Sn3O4 [P21/c], Na substituting for Sn (3-fold site), 1 in 12 by rVV10 => substitution energy 1.10 eV
In6Ga [No. 12], substitutional Cd impurity at the In site (next to 2 Ga and 10 In), 1 out of 24 by WC (remark: doubtful: it includes the strain energy of another functional's geometry) => substitution energy 0.14 eV
Cu2In3Ga [No. 115], substitutional Sn impurity at the In site (site 2 of 3), 1 out of 12 by MS-B86bl (remark: doubtful: it includes the strain energy of another functional's geometry) => substitution energy -0.07 eV
Y8Ge5Te [No. 82], substitutional Si impurity at the Ge site (site 1 of 2), 1 out of 10 by SevenNet-l3i5 (machine-learned potential) => substitution energy 0.33 eV
CdZnSeTe [No. 24], substitutional Sb impurity at the Zn site, 1 out of 8 by DFT (PBEsol) => substitution energy 2.54 eV
PtTeCl2 [No. 11], substitutional Bi impurity at the Pt site, 1 out of 8 by DFT (r2SCAN) (remark: doubtful: it includes the strain energy of another functional's geometry) => substitution energy 0.40 eV
BaLaCuS3 [No. 62], substitutional Cd impurity at the Cu site, 1 out of 8 by DFT (PBEsol) => substitution energy 1.00 eV
L12 ZrAl3 [Pm-3m], V substituting for Zr, 1 in 8 by MS0 (remark: doubtful: it includes the strain energy of another functional's geometry) => substitution energy 1.65 eV
InTe [No. 140], substitutional Y impurity at the In site (4-fold site), 1 out of 16 by DFT (PBEsol) => substitution energy -2.09 eV
InGaSb2 [No. 26], substitutional Sn impurity at the In site, 1 out of 8 by DFT (PBEsol) (remark: doubtful) => substitution energy 0.46 eV
Sr2HfSnO6 [No. 14], substitutional Nb impurity at the Hf site, 1 out of 4 by hybrid DFT (HSE06) (remark: doubtful: it includes the strain energy of another functional's geometry) => substitution energy 3.45 eV
Sr2Ga3Al [No. 187], substitutional Si impurity at the Ga site (site 2 of 3), 1 out of 12 by PET-OMat-S (machine-learned potential) => substitution energy -0.13 eV
ilmenite-type ZnTiO3, substitutional Y impurity at the Ti site, 1 out of 8 by MACE-MPA-0 (machine-learned potential) => substitution energy 1.36 eV
Sn3As2Se6 [No. 147], substitutional Sb impurity at the Sn site (6-fold site), 1 out of 9 by DFT (PBEsol) => substitution energy 0.93 eV
Hg2Zn2SeTe3 [No. 115], substitutional Sb impurity at the Zn site, 1 out of 8 by hybrid DFT (HSE06) (remark: doubtful: it includes the strain energy of another functional's geometry) => substitution energy 2.76 eV
AlB2-type VB2, substitutional Ta impurity at the vanadium site, 1 out of 8 by hybrid DFT (HSE06) => substitution energy 0.57 eV